Simulation summary

PET-MAD (a learned potential, repeats: 2x2x1) gives Se hopping along Si⁴⁺-O-Si⁴⁺ in amorphous SiO2, model B (across 16: Si-O-Si 130°) at -2.1% strain a diffusion barrier of 1.05 eV.
HSE06 (CP2K, on a learned potential's structure, auxiliary basis: admm-tz2p, spin orbit: False) gives Ge hopping along Si²⁺-O-Si³⁺ at a Si(110)/SiO2 interface, model D (across 12: Si-O-Si 134°) a diffusion barrier of 0.68 eV.
r²SCAN (VASP, on a learned potential's structure, mesh: 2) gives silicon diffusion from Si²⁺ via O to Si⁴⁺ in model A of the Si(110)/SiO2 interface (across-type hop 2, ∠Si–O–Si = 128°) a diffusion barrier of 1.59 eV.
HSE06 (VASP, on relaxed structures, arrangements: 3, test path: True) gives Sb hopping along Si³⁺-O-Si⁴⁺ at a Si(110)/SiO2 interface, model A (across 19: Si-O-Si 143°) at -1.2% strain a diffusion barrier of 0.2 eV.
r²SCAN (VASP, relaxed, force limit: 0.035, mesh: 3) gives the boron jump along Si(1+)-Si(3+)-O in model A of the SiO2/Si(001) interface with a net charge of +1 (entry 6: Si-Si distance 2.38 Å, Si-O-Si angle 134°) a diffusion barrier of 1.22 eV.
r²SCAN (VASP, on a learned potential's structure) predicts that S hopping along Si⁰-Si²⁺-O at a Si(001)/SiO2 interface, model B (entry 56: Si-Si 2.36 Å, Si-O-Si 153°) at -1.5% strain has a diffusion barrier of 3.13 eV.
HSE06 (VASP, on relaxed structures, arrangements: 3, test path: True) gives the O hop in SiO2 (amorphous, model A, path Si(4+)-O-Si(4+), across #1, Si-O-Si 119 deg) a diffusion barrier of 1.36 eV.
HSE06 (CP2K, on relaxed structures, spin orbit: False) gives the interfacial As hop in entry 27 (rough Si(001)/SiO2, path Si(0)-Si(+2)-O, r(Si-Si) = 2.45 Å, θ(Si-O-Si) = 142°) a diffusion barrier of 2.11 eV.
HSE06 (CP2K, on relaxed structures, arrangements: 3, test path: True) predicts that fluorine moving along the Si(0)–Si(II)–O route at the model A (001) Si–SiO2 interface (entry 22, 2.38 Å Si–Si bond, 139° Si–O–Si angle, total charge -1) has a diffusion barrier of 0.3 eV.
HSE06 (CP2K, on relaxed structures, force limit: 0.06, spin orbit: False, test path: True) predicts that gallium diffusing via Si⁰–Si³⁺–O at the SiO2/Si(110) interface (model A, entry 34, Si–Si bond length 2.42 Å, Si–O–Si bond angle 143°) has a diffusion barrier of 1.67 eV.
r²SCAN (VASP, relaxed, arrangements: 3, test path: True) predicts that C hopping along Si⁰-Si²⁺-O at a Si(001)/SiO2 interface, model A (entry 38: Si-Si 2.34 Å, Si-O-Si 143°) has a diffusion barrier of 3.89 eV.
r²SCAN (VASP, relaxed, arrangements: 3, test path: True) predicts that the O–Si(IV)–O migration pathway of sodium at the interface between Si(001) and SiO2 for charge state +1 (structure B strained by -1.5%, around site 15, Si–O–Si bridges of 143° and 135°) has a diffusion barrier of 0.0500 eV.
HSE06 (CP2K, on relaxed structures) gives a single H hop via Si⁰-Si²⁺-O (Si(001)/SiO2 interface, model B, entry #20, r(Si-Si) = 2.36 Å, θ(Si-O-Si) = 142°) a diffusion barrier of 1.28 eV.
PET-MAD (a learned potential) gives N migration along the Si⁰-Si¹⁺-O pathway at the Si(111)/SiO2 interface (model B, entry 33: Si-Si bond length 2.39 Å, Si-O-Si bond angle 136°) a diffusion barrier of 4.38 eV.
HSE06 (VASP, on relaxed structures, arrangements: 3, test path: True) predicts that Li diffusion via the O-Si⁴⁺-O path at the SiO2/Si(001) interface (model A, +1.0% strain, q = +1, around 30, ∠Si-O-Si = 161° and 154°) has a diffusion barrier of 0.94 eV.
HSE06 (VASP, on relaxed structures, cutoff ev: 600, fock grid: Normal, force limit: 0.02, spin orbit: False) gives the S diffusion path Ge(on Si0)-Si2+-O (SiO2/Si(111) interface, model C, entry #45, Si-Si = 2.42 Å, Si-O-Si = 139 deg) a diffusion barrier of 3.68 eV.
HSE06 (VASP, on relaxed structures, arrangements: 3, test path: True) gives Si migration along the Si⁰–Ge–O pathway (Ge substituted for Si³⁺) at the Si(110)/SiO2 interface (model D, entry 28, Si–Si distance 2.34 Å, Si–O–Si angle 139°) a diffusion barrier of 0.88 eV.
HSE06 (VASP, on a learned potential's structure) gives oxygen diffusion along O–V(replacing Si⁴⁺)–CH2(replacing O) around site 63 in a-SiO2 with an O vacancy (Si–O–Si bond angles of 127° and 147°) a diffusion barrier of 0.39 eV.